Simulation summary

Within PBEsol on HSE06 geometries, the point defect La(Hf) in m-HfO₂ (q = 0, S = 1/2, approximately C1 symmetry) is found to have a net spin on all the Hf atoms of -0.02 electrons, a net spin on all the La atoms of 0.03 electrons and a net spin on all the O atoms of 0.99 electrons.
Within HSE06, the point defect Mg(Hf) in monoclinic ordered Hf₀.₅Zr₀.₅O₂ in Pc (polar orthorhombic, layer-by-layer Hf/Zr ordering on (001), defect charge -1, total spin 1/2, defect point group ≈ C1) is found to have a net spin on all the Hf atoms of -0.01 electrons, a net spin on all the Mg atoms of -0.01 electrons, a net spin on all the O atoms of 1.03 electrons and a net spin on all the Zr atoms of -0.02 electrons.